formula, space group, case, method, density of states within about 0.4 eV of the Fermi level [states/eV per atom]
V2AlC MAX phase, P63/mmc, -, PBEsol, 0.542
In6PSb5, "P-3m1, #164", -, PW91, 0.546
InLiO, "Cmmm, #65", "V_In⁰ center, -0.8% biaxial strain in the (110) plane of the ordered structure, 24-atom supercell", WC, 0.127
CdMg4SeTe4, R-3m, "neutral Li interstitial, 30-atom cell", PBEsol, 0.068